Calculated properties

rVV10 gives GeSb4Se7 (P-3m1, #164) ([1-100], [0001] shear strain component = +4.5%) (remark: without LO-TO splitting) an ω_max(Γ) of 195 cm^-1.